Formula; Space group; Case; Functional; O Bader charge (one atom, 3.5 Å from the defect center) [e]
alpha-quartz silica; P3221, trigonal; O interstitial, charge -2; r²SCAN; -1.60